Q: What does DFT (PBEsol) give for O solute at the Σ9(114)[1-10] STGB in bcc Mo (one solute atom per 0.84 nm²) (remark: the same calculation in r2SCAN missed its lab check)?
A: The solute trapping energy at the most stable trap site relative to an interstitial site in bulk Mo, negative if trapped is -2.35 eV.

Q: What does DFT (PBEsol) give for O at the coincidence interface of Mo(110) with β-Si3N4(0001) (one solute atom per 1.05 nm², matched at 15:2 surface cells, rotated by 19.5°, Si3N4 strained by 3.6% and 1.5%) (remark: not checked against measurements; an idealized interface, with no sites tried inside the Si3N4)?
A: The solute trapping energy at the most stable trap site relative to an interstitial site in bulk Mo, negative if trapped is -2.64 eV.

Task: estimate the r2SCAN meta-GGA result for N at the coincidence interface of Mo(110) with N-terminated TiN(111) (most stable interstitial site, one solute atom per 0.98 nm², matched at 14:13 surface cells, rotated by 0.8°, TiN strained by 0.2% and -2.7%) (remark: not checked against measurements; an idealized interface, with no sites tried inside the TiN).
Answer: energy of the segregated solute minus that of the solute on an interstitial site in bulk Mo -1.87 eV

Q: What does DFT (PBEsol) give for B at the coincidence interface of Mo(110) with N-terminated WC-type TaN(0001) (one solute atom per 1.05 nm², matched at 15:14 surface cells, rotated by 0.4°, TaN strained by 1.4% and -0.7%) (remark: not checked against measurements; an idealized interface, with no sites tried inside the TaN)?
A: The solute trapping energy at the most stable trap site relative to an interstitial site in bulk Mo, negative if trapped is -1.89 eV.